As measured, unstrained CdS (wurtzite, P63mc) has an electron mass of 0.21 m_e (300 K). According to rSCAN, wurtzite CdS ([1-100] axis strained uniaxially by -0.5%) has a mean electron mass of 0.14 m_e.
At the DFT-LDA level, Cs2PbCl5Br [I4mm] shows a mean electron mass of 0.41 m_e.
According to vdW-DF-C09, HfPt2S6 [C2/m] has a mean electron mass of 0.87 m_e.
According to DFT (PBEsol), ScMnBr5 [C2/c] (remark: doubtful) has a mean electron mass of 1.97 m_e.
According to r2SCAN meta-GGA, Ga2AlB2As5 [Cm] (biaxial ε∥ = -0.5%, (010) plane) has a mean electron mass of 0.34 m_e.
According to DFT (PBEsol), orthorhombic perovskite BiInO3 [Pna2_1] ([010] axis strained uniaxially by -0.8%) has a mean electron mass of 0.91 m_e.
At the SCAN+rVV10 level, ordered In0.875Ga0.125Se0.5S0.5 [P3m1] (pressurized to 1 GPa) shows a mean electron mass of 0.17 m_e.
According to DFT-LDA, C8H6Se2 [P2_1/c] (remark: doubtful) has a mean electron mass of 2.10 m_e.
At the SCAN+rVV10 level, Mg2SiS4 [P-3m1] ([11-20] axis strained uniaxially by -2%) shows a mean electron mass of 0.34 m_e.
At the r2SCAN+D3(BJ) level, C4H3BrN2 [P21/c] (at 2 GPa) shows a mean electron mass of 3.22 m_e.
At the DFT (PBEsol) level, MgHgZnSe3 [Imm2] shows a mean electron mass of 0.07 m_e.
At the DFT (PBEsol) level, ZnSc4As4S [R3m] shows a mean electron mass of 3.32 m_e.
According to TASK, BeMg3Se2Te2 [Pmm2] has a mean electron mass of 0.51 m_e.
According to DFT (PBEsol), MnH12TeO9 [R3] (pressurized to 3 GPa) has a mean electron mass of 1.54 m_e.
At the DFT-LDA level, Pb3Cd2S5 [I4/mmm] (biaxial ε∥ = +0.75%, (100) plane) shows a mean electron mass of 0.23 m_e.
At the r2SCAN meta-GGA level, CsIBr [Cm] (remark: doubtful) shows a mean electron mass of 1.23 m_e.